{"formula": "interstitial oxygen near the interface between amorphous HfO2 and the underlying amorphous Al2O3", "case": "3.2 Å into the amorphous HfO2 from interface 2, bonded to 1 Al + 1 Hf + 1 O at charge +2, bonded to 1 Al + 2 Hf at charge -2", "xc": "HSE06", "remark": "one site in one model; this method missed its lab check; includes rebonding", "vertical level above valence band of amorphous HfO2 (charge +1 to 0) [eV]": 3.16, "relaxation energy after the vertical transition (charge +1 to 0) [eV]": 1.92, "vertical level above valence band of amorphous HfO2 (charge 0 to +1) [eV]": -0.10, "relaxation energy after the vertical transition (charge 0 to +1) [eV]": 1.35, "mass-weighted displacement ΔQ between the charge states (+1/0) [amu^½ Å]": 9.3}
{"formula": "α-cristobalite SiO2(101) slab bearing 4.9 single silanols (≡Si-OH) per square nanometer of surface", "case": "band of the Si-O stretch of OH bonded to Hf and Si (one mode per cell) at the reacting site after the step O-HfCl3* + tBuOH → O-HfCl2(OtBu)* + HCl (earlier: HfCl4 binds at O-H and loses Cl as HCl), 1.6 nm² cell", "xc": "PBEsol", "remark": "not checked against measurements; the product may have lower forms; rough, from few k-points", "infrared intensity (per cell, summed over both in-plane directions) [km/mol]": 200}
{"formula": "monoclinic Ga2O3", "case": "complex formed by substitutional Zr on the Ga site and substitutional C on the O site, charge -1, on the Ga site with 6 O at 1.94 to 2.08 Å and the O site with 4 Ga at 1.87 to 2.08 Å, atom: Ga with 1 C at 1.93 Å and 5 O at 1.93 to 2.46 Å, 1.9 Å from the defect", "xc": "PBEsol ΔSCF on r2SCAN geometries", "remark": "such values missed their lab check, which had only other elements", "core-level Ga 2p binding-energy shift (relative to the same site in the perfect crystal) [eV]": -0.99, "core-level Ga 2p binding-energy shift (relative to the mean over Ga's sites in the perfect crystal) [eV]": -1.05}
{"formula": "Au atom inserted into amorphous La2O3", "case": "charge +3, Fermi level at mid-gap, mean over cells' lowest sites", "xc": "HSE06 on r2SCAN geometries", "remark": "not checked against measurements; a learned potential made the glass; the glass settled further in some cells", "solution energy (against a free Au atom) [eV]": 0.31}
{"formula": "a single Ti adatom on Cu(100) under 3% of biaxial compression", "xc": "r2SCAN+rVV10", "remark": "this method missed its lab check on metal adatoms", "adsorption energy from the free atom (negative if bound) [eV]": -3.458}
{"formula": "P42/nmc-phase Hf0.5Zr0.5O2 whose cation sites are 12.5% Tm and whose O sites are 3.12% vacant, the vacancies compensating the dopant", "case": "stress-free, one quasi-random Hf14Zr14Tm4O62 cell", "xc": "HSE06 on r2SCAN+rVV10 geometries", "remark": "not checked against measurements; 4f levels left out", "computed band gap (counting any defect levels) [eV]": 5.59}
{"formula": "corundum (Al2O3)", "case": "complex formed by substitutional Zn on the Al site and substitutional Mg on the Al site, charge +1, spin 3/2, about C1 symmetry, nucleus: O with 3 Al at 1.88 to 2.05 Å, 6.18 Å from the atom with the most spin", "xc": "HSE06", "net p spin on the atom (in its PAW sphere) [electrons]": 0.557}
{"formula": "interstitial H in non-crystalline In-Ge oxide of metal ratio In:Ge = 5:1", "case": "mean over sites", "xc": "HSE06", "remark": "a learned potential made the glass; not checked against measurements; the RPA puts such levels lower in energy; some of its traps are shallow in r2SCAN, and may ionise in a larger cell", "transition level below conduction band (+1/-1) [eV]": -0.95, "transition level below conduction band (+1/-1, after any downhill hop at each charge) [eV]": -0.96}
{"formula": "Li diffusion along the Rh(111)/Al-terminated α-Al2O3(0001) coincidence interface", "case": "matched at 3:1 surface cells, rotated by 30°, Al2O3 strained by -2.2% and -2.2%", "xc": "r2SCAN", "remark": "this method missed its lab check; an idealized interface; the cell's two interfaces act on each other across the thin layer", "migration barrier of the pair of substitutional Li and a vacancy on Rh sites (along [-101]) [eV]": 1.61, "migration barrier of the pair of substitutional Li and a vacancy on Rh sites (along [1-21]) [eV]": 1.61, "migration barrier of the Li interstitial or interstitialcy (along [-101]) [eV]": 1.16, "migration barrier of the Li interstitial or interstitialcy (along [1-21]) [eV]": 1.16}
{"formula": "Si adatom on the Si-terminated (112) surface of C11b MoSi2", "case": "top atoms shifted to the lowest form found in the cut's own cell", "xc": "RPBE", "remark": "the same calculation in r2SCAN missed its lab check on pure metals' adatoms; a lower path may exist; may depend on the cell's size; this form of the face wouldn't be stable in equilibrium", "migration barrier (along [11-1]) [eV]": 0.73}
{"formula": "a-InZnO (In:Zn = 5:1)", "case": "H atom (of a hydroxyl; nearest O at 1.020 and 1.59 Å; its O has In at 2.26 Å (which has 5 O), In at 2.26 Å (6 O), In at 2.30 Å (5 O)) at interstitial H (charge +1; as a hydroxyl; nearest metals In at 2.6 Å, In at 2.6 Å, In at 2.6 Å, In at 2.8 Å and Zn at 2.8 Å)", "xc": "LAK on r2SCAN geometries", "remark": "such values missed their lab check, which had only other elements; a learned potential made the glass; includes a lasting rearrangement of the glass", "quadrupole coupling C_Q of ²H [MHz]": 0.145, "field-gradient asymmetry η": 0.06}
{"formula": "excess helium atom in a-TiN", "case": "in one cell, at the most stable site, with nearby atoms Ti 2.08, N 2.34, N 2.36, Ti 2.40, Ti 2.53 Å away, without zero-point energy", "xc": "PBEsol on rescaled r2SCAN geometries", "remark": "not checked against measurements; a learned potential made the glass", "solution energy at the most stable site (per atom, from He gas) [eV]": 1.12}
{"formula": "first intermediate in the aqueous cleavage of the Si-O bond of SiF3-OAl(OH)3⁻ (a cluster model of a silicate of Al) by acid hydrolysis with H3O⁺", "case": "3 further explicit waters, etchant at 1 mol/L, associative path; at this point: adduct", "xc": "B3LYP-D4/C-PCM", "Si-O distance (bond to the leaving group) [Å]": 1.616}
{"formula": "a-InGaO (In:Ga = 3:1)", "case": "O atom (bonded to 3 In and 1 Ga; 3.88 Å from the defect) at interstitial H (charge -1; as a hydroxyl; nearest metals Ga at 2.4 Å, In at 2.4 Å, In at 2.5 Å, In at 2.7 Å and In at 3.5 Å)", "xc": "r2SCAN", "remark": "not checked against measurements; a learned potential made the glass; metals trap two of the electrons, and in HSE06 such forms are almost never as stable as charge +1; includes a lasting rearrangement of the glass; without the cell's charged background, about 0.2 eV higher per unit of positive charge; with the core hole its sign may differ", "initial-state O 1s binding-energy shift (relative to its element's mean in the defect-free film) [eV]": 0.09, "initial-state O 1s binding-energy shift (relative to the same atom without the defect) [eV]": 0.05}
{"formula": "F on N's site with added H near the interface of Si3N4 on the polar faces of GaN", "case": "1.2 Å into the GaN from interface 1, the Ga face, (0001), of GaN against Si3N4", "xc": "HISS", "remark": "one site in one model; a metastable level in HSE06; includes a wider rearrangement of the stack; its rebonding leaves an atom further out short of a bond; the same calculation in HSE06 missed its lab check", "transition level above valence band of GaN (0/-1) [eV]": 3.64}
{"formula": "cleavage of Si-O in Si(C6H5)(OH)2-OSiH3 by HF in water, Si(C6H5)(OH)2-OSiH3 being a cluster model of either a low-k film or a silane monolayer", "case": "3 further explicit waters, etchant at 1 mol/L, associative path", "xc": "ωB97M-V/SMD//B3LYP-D4", "remark": "this method missed its lab check", "Gibbs energy barrier at 25 °C (largest rise from the reactants or any minimum reached first) [kJ/mol]": 52.4, "log10 of the Eyring rate per bond in s⁻¹ (25 °C, 1 mol/L of etchant)": 3.6, "log10 of the second-order Eyring rate constant per bond in L mol⁻¹ s⁻¹ (25 °C, dilute limit)": 3.6}
{"formula": "Ta(NMe2)5 adsorbed on bare Al(111)", "case": "coverage 0.91 per nm², intact", "xc": "rev-vdW-DF2", "remark": "the same calculation in r2SCAN+rVV10 missed its lab check", "adsorption energy (negative if bound) [eV]": -0.85}
{"formula": "α-Co", "case": "W–vacancy pair, in the lowest form on its migration path", "xc": "RPBE", "local moment on the solute [μB]": -0.6, "change in the total moment from the defect [μB]": -5.5}
{"formula": "a-InGaO (In:Ga = 1:5)", "case": "O atom (bonded to 2 In and 1 Ga; 3.79 Å from the defect) at an O vacancy (charge +2; the missing O was bonded to 3 Ga; nearest metals Ga at 2.2 Å, Ga at 2.6 Å, Ga at 2.9 Å, Ga at 3.1 Å and Ga at 3.1 Å)", "xc": "LAK on r2SCAN geometries", "remark": "such values missed their lab check; a learned potential made the glass", "quadrupole coupling C_Q of ¹⁷O [MHz]": 4.29}
{"formula": "reactant complex of the gas-phase ligand exchange Sb(N(CH3)2)3 + Al(CH3)3 → Sb(N(CH3)2)2(CH3) + Al(N(CH3)2)(CH3)2", "case": "singlet", "xc": "PBE0-D3(BJ)//ωB97X-D3(BJ)", "remark": "not checked against measurements", "enthalpy at 298 K relative to the separated reactants [kJ/mol]": -104.1}
{"formula": "diamond-cubic Ge", "sg": "Fd-3m", "case": "S on Ge's site next to Sb on Ge's site, in its lowest form at each charge", "xc": "DD-r2SCAN", "lowest principal value of the elastic dipole (positive if it expands the crystal) (charge +1, Fermi level at the valence band top) [eV]": 1.9, "middle principal value of the elastic dipole (positive if it expands the crystal) (charge +1, Fermi level at the valence band top) [eV]": 1.9, "highest principal value of the elastic dipole (positive if it expands the crystal) (charge +1, Fermi level at the valence band top) [eV]": 13.9}
{"formula": "amorphous In-Ga-Zn-O (In:Ga:Zn = 2:1:2)", "case": "O atom (bonded to 2 In, 1 Ga and 1 Zn; 2.77 Å from the defect) at an O vacancy with one H 2.9 Å away (charge -1; as H on metal; the missing O was bonded to 2 Ga and 1 Zn; the metals nearest to the vacant site are In at 2.1 Å, In at 2.1 Å, Zn at 2.2 Å, Zn at 3.3 Å and Ga at 3.4 Å)", "xc": "HSE06 on r2SCAN geometries", "remark": "such values missed their lab check; a learned potential made the glass; it may ionize in a larger cell; metals trap two of the electrons, and in HSE06 such forms are almost never as stable as charge +1; includes a lasting rearrangement of the glass", "quadrupole coupling C_Q of ¹⁷O [MHz]": -2.90}
{"formula": "InP(100)-(2×2), ending in P dimers with one H each", "case": "recoil ejection of H from the surface, kick along the outward normal to the H atom, which has 1 H-P bond to the surface and is outermost, 1.39 nm² cell at 0 K, one trajectory after a recoil of 3.532 eV", "xc": "r2SCAN molecular dynamics", "kinetic energy of the H along the normal (at 2.22 fs) [eV]": 2.27, "kinetic energy of the H along the normal (at 5.36 fs) [eV]": 0.86, "kinetic energy of the H along the normal (at 10.44 fs) [eV]": 0.34, "kinetic energy of the H along the normal (at 18.03 fs) [eV]": 0.17}
{"formula": "NbN", "sg": "P-6m2", "case": "interstitial Mn", "xc": "RPBE on r2SCAN geometries", "remark": "not checked against measurements", "solution energy (against bulk Mn) [eV]": 6.56}